## hexagonal Rb3OI [P63/mmc], substitutional S impurity at the I site (S_{I}), sublattice concentration 1/6
DFT-LDA results
total magnetic moment per cell: 0.999 μB
highest spin moment of any atom: 0.137 μB

## scheelite-type scandium vanadate [I41/a], substitutional Se impurity at the vanadium site (Se_{V}), sublattice concentration 1/8
r2SCAN meta-GGA results
total magnetic moment per cell: 1 μB
highest spin moment of any atom: 0.750 μB

## delafossite silver indium oxide [R-3m], substitutional vanadium impurity at the Ag site, sublattice concentration 1/13
DFT (PBEsol) results
remark: doubtful: the moment doesn't fit the electron count, so bands are partly filled on this k-mesh
total magnetic moment per cell: 2.697 μB
highest spin moment of any atom: 1.646 μB

## AgAl3As2Se2 [P-4m2], Sn substituting for As, 1 in 8
DFT-LDA results
remark: doubtful
total magnetic moment per cell: 0.331 μB
highest spin moment of any atom: 0.131 μB

## K2LiBO3 [C2], neutral H interstitial, 28-atom cell
DFT (PBEsol) results
total magnetic moment per cell: 0.998 μB
highest spin moment of any atom: 0.082 μB

## monoclinic Pb2As3O6Br [P21/m], substitutional Sn impurity at the As site (Sn_{As}) (site 1 of 3), sublattice concentration 1/12
DFT (PBEsol) results
total magnetic moment per cell: 1 μB

## rhombohedral ordered CdSn0.5Si0.5O3 [R3], neutral Cd on the Sn site (Cd_{Sn}), 40-atom simulation cell
DFT (PBEsol) results
total magnetic moment per cell: 2 μB
highest spin moment of any atom: 0.215 μB

## hexagonal rubidium hexafluorogermanate [P63mc], neutral Rb self-interstitial (Rb_{i}), 36-atom simulation cell
r2SCAN meta-GGA results
remark: doubtful
total magnetic moment per cell: 0.440 μB
highest spin moment of any atom: 0.159 μB

## La2YScO6 [Pm], neutral La vacancy (site 2 of 2), 30-atom cell
DFT-LDA results
total magnetic moment per cell: 1 μB
highest spin moment of any atom: 0.573 μB

## Li2O [Fm-3m], Re substituting for Li, 2.5% Re
AM05 results
total magnetic moment per cell: 1.999 μB
highest spin moment of any atom: 1.556 μB

## TiVO3 [R3c], Mn substituting for V, 1 in 8
DFT (PBEsol) results
total magnetic moment per cell: 2 μB
highest spin moment of any atom: 3.985 μB

## LiBa4Ta3O12 [Im-3m], neutral O vacancy (5-fold site), 40-atom cell
DFT (PBEsol) results
remark: doubtful: the moment doesn't fit the electron count, so bands are partly filled on this k-mesh
total magnetic moment per cell: 1.485 μB
highest spin moment of any atom: 0.133 μB

## Cd5S4Se [Cm], neutral Cd vacancy (site 5 of 5), 30-atom cell
r2SCAN meta-GGA results
remark: doubtful: the moment doesn't fit the electron count, so bands are partly filled on this k-mesh
total magnetic moment per cell: 0.986 μB
highest spin moment of any atom: 0.136 μB

## beta-gallium selenide [P63/mmc], substitutional Be impurity at the Ga site (Be_{Ga}), Be doping level: 6.25%
PBEsol+D3(BJ) results
remark: doubtful
total magnetic moment per cell: 0.175 μB
highest spin moment of any atom: 0.011 μB

## rhombohedral CsCdN3O6 [R3], neutral N monovacancy (V_{N}), 33-atom simulation cell
SCAN+rVV10 results
total magnetic moment per cell: 1 μB
highest spin moment of any atom: 0.443 μB

## monoclinic FeBi2HfO6 [P21/c], substitutional Sn impurity at the Bi site (Sn_{Bi}), sublattice concentration 1/8
DFT (PBEsol) results
total magnetic moment per cell: 17 μB
highest spin moment of any atom: 3.585 μB

## thortveitite-type scandium pyrogermanate, substitutional Sn impurity at the Sc site (Sn_{Sc}), sublattice concentration 1/6
r2SCAN meta-GGA results
total magnetic moment per cell: 1 μB
highest spin moment of any atom: 0.235 μB

## triclinic RbBr2Cl [P-1], substitutional Se impurity at the Br site (Se_{Br}) (4-fold site), sublattice concentration 1/12
PBEsol+D3(BJ) results
total magnetic moment per cell: 1 μB
highest spin moment of any atom: 0.302 μB

## tetragonal Ti3Cu4 [I4/mmm], substitutional W impurity at the Ti site (W_{Ti}) (10-fold site), sublattice concentration 1/15
r2SCAN meta-GGA results
remark: doubtful
total magnetic moment per cell: 1.106 μB

## AgH3NBr [P21/m], Pb substituting for Ag, 1 in 8
optB88-vdW results
total magnetic moment per cell: 0.999 μB
highest spin moment of any atom: 0.381 μB

## Mn4SnO8 [C2/m], neutral O vacancy (site 2 of 3), 26-atom cell
TM results
remark: not the ground state
total magnetic moment per cell: 33.98 μB
highest spin moment of any atom: 4.446 μB

## orthorhombic copper metasilicate [Pmma], substitutional Sc impurity at the Cu site (Sc_{Cu}), Sc doping level: 12.5%
DFT-LDA results
remark: not the ground state; doubtful: the moment doesn't fit the electron count, so bands are partly filled on this k-mesh
total magnetic moment per cell: 1.693 μB
highest spin moment of any atom: 0.518 μB

## ScV2AlO6 [R3], neutral V vacancy (site 2 of 2), 40-atom cell
HISS results
total magnetic moment per cell: 11 μB
highest spin moment of any atom: 1.679 μB

## CaAl2O4 [P21/m], Ti substituting for Ca, 1 in 4
TASK results
total magnetic moment per cell: 2 μB
highest spin moment of any atom: 1.701 μB

## monoclinic Ba4Sr2O5N [C2], short dopant–dopant distance
DFT (PBEsol) results
total magnetic moment per cell: 2 μB
highest spin moment of any atom: 0.874 μB

## Ge3N4 [I41/amd], Ru substituting for Ge (6-fold site), 1 in 12
DFT-LDA results
total magnetic moment per cell: 1.999 μB
highest spin moment of any atom: 1.294 μB

## Sn2S3Se [P3m1], Bi substituting for Se (site 2 of 2), 25% Bi
r²SCAN+D3(BJ) results
remark: doubtful
total magnetic moment per cell: 0.247 μB
highest spin moment of any atom: 0.078 μB

## rhombohedral Ga4Al2BP7 [R3m], substitutional Cd impurity at the Ga site (Cd_{Ga}) (site 4 of 4), sublattice concentration 1/16
r2SCAN meta-GGA results
remark: doubtful: the moment doesn't fit the electron count, so bands are partly filled on this k-mesh
total magnetic moment per cell: 0.556 μB
highest spin moment of any atom: 0.098 μB

## orthorhombic Na2ZnSn2S6 [Fdd2], substitutional Hg impurity at the Na site (Hg_{Na}), sublattice concentration 1/8
optPBE-vdW results
remark: doubtful: the moment doesn't fit the electron count, so bands are partly filled on this k-mesh
total magnetic moment per cell: 0.875 μB
highest spin moment of any atom: 0.250 μB

## rhombohedral zinc germanate [R-3], substitutional Ga impurity at the Ge site (Ga_{Ge}), sublattice concentration 1/6
DFT (PBEsol) results
total magnetic moment per cell: 0.999 μB
highest spin moment of any atom: 0.193 μB

## BiFeAl2O6 [R3], neutral O vacancy (4-fold site), 40-atom cell
optB88-vdW results
remark: not the ground state
total magnetic moment per cell: 18 μB
highest spin moment of any atom: 3.908 μB

## monoclinic K2Cr3O10 [P21/c], neutral O monovacancy (V_{O}) (site 4 of 10), 60-atom simulation cell
AM05+SOC results
total magnetic moment per cell: 1.999 μB
highest spin moment of any atom: 0.919 μB
max. abs. orbital moment on a single atom: 0.031 μB